Crystal	Space group	Case	Functional	Remark	Result
BeZnGe₂N₄(110) slab	I4̄	-	DFT-r2SCAN	-	γ_surf 2.1 J/m^2
monoclinic ZrO2	P21/c	Cu on Zr's site	the study of a defect (r²SCAN, against HSE06's band edges)	-	E_f(defect) at EF = (EV + EC)/2 for the most favorable chemical potentials 1.30 eV
AlAg₂Pd₂(001) slab	I4/mmm	-	DFT-PBEsol	-	work function φ 4.3 eV
MgHf3N	Pm-3m	-	r²SCANh	-	formation enthalpy -0.7 eV atom⁻¹
Bi₂NiLa	P4/nmm	-	DFT-r2SCAN	-	volume per atom 26 Å^3/atom
VBi₆O₁₂(101̄1) slab	R3̄	-	DFT-r2SCAN	-	γ_surf 0.1 J/m^2
Ni3In6Pb	Pmmn	(013) surface, no spin	DFT-r2SCAN	-	γ_surf 0.7 J/m^2
Pb7PdZr8O24	Cm	-	B3LYP	-	formation enthalpy -2.6 eV atom⁻¹
cubic ruthenium diselenide	-	-	HSE06 with spin-orbit coupling where it matters, averaged at 300 K, over all directions	-	⟨mh*⟩ (HSE06) 2.70 m_e
GaSr₃N₃(101̄2) slab	P6₃/m	-	DFT-r2SCAN	-	γ_surf 0.8 J/m^2
WSn₃O₆	C2/c	-	r²SCAN+U	-	crystal density 6.24 g cm⁻³; energy relative to competing phases 26 meV atom⁻¹
Zn₃Co₆Fe	P2₁/m	-	DFT-r2SCAN	-	shear modulus of elasticity 84 GPa; elastic modulus 217 GPa
Ta6MoFe	Pm-3	-	DFT-r2SCAN	-	shear modulus of elasticity 60 GPa; elastic modulus 165 GPa
GaCoGe₂	Cmcm	-	DFT-r2SCAN	-	bulk modulus B 117 GPa
PaBaO₃	Pm3̄m	-	r²SCAN+rVV10	-	volume per atom 18 Å^3/atom
Tb5Sb4Te	Immm	-	DFT-r2SCAN	-	bulk modulus B 65 GPa
TcCa₂N₃(100) slab	C2/c	-	DFT-r2SCAN	-	H adsorption energy (r2SCAN) -0.56 eV; S adsorption energy (r2SCAN) -2.11 eV; E_ads(H) − E_ads(S) (r2SCAN) 1.55 eV
ScTeBr	Pmmn	-	rev-vdW-DF2	-	net spin moment 0.0 Bohr magnetons per atom
Ti₂GeO₆	P3̄1m	-	DFT-r2SCAN	-	shear modulus of elasticity 142 GPa; elastic modulus 357 GPa
Al₈Ge(301) slab	I4/mmm	-	DFT-r2SCAN	-	F adsorption energy (r2SCAN) -1.473 eV
Hf2CdC	P63/mmc	-	DFT-r2SCAN	-	net spin moment 0.0 Bohr magnetons per atom
antiperovskite PbSr₃O(211) slab	-	-	DFT-r2SCAN	on (211), N next to Sr, H to O	r2SCAN dissociative adsorption energy of NH₃ (adjacent fragments) -0.14 eV
Ni₅SrP₂(001) slab	Immm	-	DFT-r2SCAN	-	work function φ 2.5 eV
Zr₂Ge₃	Immm	-	DFT-r2SCAN	-	net spin moment 0.0 Bohr magnetons per atom